H2(ad) → 2 H(ad) on Ir(111) (EtCp precoverage: 1.2 nm⁻²), 1.61 nm² surface supercell; rev-vdW-DF2 (remark: this method missed its lab check on clean surfaces' barriers; the saddle is mainly another motion than the bond's breaking); activation energy (Ea) relative to the adsorbed reactant state: 0.14 eV; reverse activation energy relative to the separately adsorbed products: 0.74 eV; TS energy vs. gas-phase reactant: 0.05 eV
BH3(ads) → BH2(ads) + H(ads) on Rh(111) at a B precoverage of 23.8 nm⁻², 1.01 nm² surface supercell; RPBE//rev-vdW-DF2 (remark: the surface itself rearranges; the layer rearranges into a lower form than its reference; an adsorbed state may be short-lived; the layer has a lower arrangement that the search missed; counts from the reactant's rearranged layer; the top may be too high, as its layer is in a higher form than the reactant's); activation energy (Ea) relative to the adsorbed reactant state: 0.49 eV; reverse activation energy relative to the separately adsorbed products: 0.45 eV
hydrogen loss from adsorbed CH2N (CH2N* → HCN* + H*) on the Ni/Si-terminated NiSi(010) slab with bulk axes b < a < c; RPBE//rev-vdW-DF2; activation energy (Ea) relative to the adsorbed reactant state: 1.01 eV
reaction Ti(CH3C(CH3)O)* → Ti* + CH3C(CH3)O* on Si-terminated C54-TiSi2(111); r2SCAN+rVV10//rev-vdW-DF2 (remark: the same calculation in rev-vdW-DF2 missed its lab check; the barrier may be too low, as DFT didn't follow the whole path); activation energy (Ea) relative to the adsorbed reactant state: 1.58 eV
dissociation of adsorbed SiHN(CH3)2 into adsorbed N(CH3)2 and adsorbed SiH on the Ru/Si-terminated (110) surface of CsCl-type RuSi; RPBE//rev-vdW-DF2; activation energy (Ea) relative to the adsorbed reactant state: 1.07 eV
SiIN(C(CH3)(NCH3))(CH3)* → SiN(C(CH3)(NCH3))(CH3)* + I* on Si-terminated RhSi(011) (MnP-type, b < a < c); rev-vdW-DF2 (remark: this method missed its lab check); activation energy (Ea) relative to the adsorbed reactant state: 0.28 eV
breakdown of CCHCHCC already adsorbed on molybdenum (110) into CHCC* and CHC*; RPBE//rev-vdW-DF2; activation energy (Ea) relative to the adsorbed reactant state: 1.17 eV
*MoO2Cl2 → *MoOCl2 + *O on t-MoSi2(112) (tetragonal phase, Si-terminated); rev-vdW-DF2 (remark: this method missed its lab check); activation energy (Ea) relative to the adsorbed reactant state: 0.39 eV; TS energy vs. gas-phase reactant: -2.57 eV
Sc(CH3C(O)CHC(CH2)O)* → Sc* + CH3C(O)CHC(CH2)O* on Al3Sc(111) (mixed Al/Sc termination); RPBE//rev-vdW-DF2 (remark: the saddle has no imaginary mode on a rigid slab; DFT didn't follow the whole path); activation energy (Ea) relative to the adsorbed reactant state: 2.19 eV
the reaction CH3C(O)CHC(O)O* → CH3C(O)CHCO* + O* on Cu(111); rev-vdW-DF2 (remark: this method missed its lab check); activation energy (Ea) relative to the adsorbed reactant state: 1.21 eV
*CH2NC(CH2)N → *CH2CN + *CH2N on the Si-terminated (111) facet of NiSi2; optB88-vdW//rev-vdW-DF2 (remark: the same calculation in rev-vdW-DF2 missed its lab check); activation energy (Ea) relative to the adsorbed reactant state: 0.61 eV
reaction Al(CH3)2(Cp)* → Al(CH3)2* + (Cp)* on Al-terminated γ-TiAl(110); optB88-vdW//rev-vdW-DF2 (remark: the same calculation in rev-vdW-DF2 missed its lab check; only an estimate, as no saddle converged; further bonds break past the saddle); activation energy (Ea) relative to the adsorbed reactant state: 0.37 eV; TS energy vs. gas-phase reactant: -0.73 eV
the reaction MoNI2* → MoNI* + I* on Mo/N-terminated β-Mo2N(001); RPBE//rev-vdW-DF2 (remark: the saddle has no imaginary mode on a rigid slab); activation energy (Ea) relative to the adsorbed reactant state: 0.03 eV
elementary step C5H6* → C5H5* + H* on the N/Ti-terminated (100) surface of TiN; r2SCAN+rVV10//rev-vdW-DF2 (remark: the same calculation in rev-vdW-DF2 missed its lab check); activation energy (Ea) relative to the adsorbed reactant state: 0.58 eV; TS energy vs. gas-phase reactant: -0.25 eV
*AlH(CH3)2F → *AlH(CH3)F + *CH3 on the Al-terminated (100) facet of RuAl; rev-vdW-DF2 (remark: this method missed its lab check; an earlier saddle may be higher); activation energy (Ea) relative to the adsorbed reactant state: 0.62 eV
*SiH3SiH → *SiH3 + *SiH on the Si-terminated (110) facet of Mo3Si; r2SCAN+rVV10//rev-vdW-DF2 (remark: the same calculation in rev-vdW-DF2 missed its lab check; an adsorbate has partly split); activation energy (Ea) relative to the adsorbed reactant state: 0.54 eV